| compound | symmetry | system | theory | remark | E_surf [J m-2] |
|---|---|---|---|---|---|
| TlS | Fm-3m | (210) surface | DFT-r2SCAN | perhaps lowered by a distortion | 0.18 |
| tetragonal zirconium phosphide (Zr3P) | I-4 | (112) surface plane | DFT-r2SCAN | - | 1.86 |
| TmNi2RuBe2 | Cmmm | (130) surface, no spin | DFT (LDA) | - | 2.57 |
| HoCoNi2Be2 | Cmmm | (131) surface | DFT-r2SCAN | - | 2.18 |
| orthorhombic hafnium phosphide (Hf3P) | Cmcm | (011) surface plane | DFT-r2SCAN | - | 2.09 |
| orthorhombic Ho-Ni-Al compound HoNi4Al(110) surface | Cmmm | spin-restricted | DFT-r2SCAN | - | 1.94 |
| Zn2Mn3Cr4SbS8 | P31m | (10-10) surface | DFT-r2SCAN | - | 0.67 |
| orthorhombic Bi2GeO5(311) surface | Cmc21 | - | DFT-r2SCAN | - | 0.78 |